DFT results

| formula | space group | method | formation energy [eV/atom] | experiment |
|---|---|---|---|---|
| Cs3SbAsI9 | P3m1 | DFT (PBE) | -1.00 | - |
| orthorhombic SnO2 | Fddd, No. 70 | DFT (PBEsol) | -1.29 | SnO2 (P42/mnm): formation enthalpy -138.1 kcal/mol (291 K) |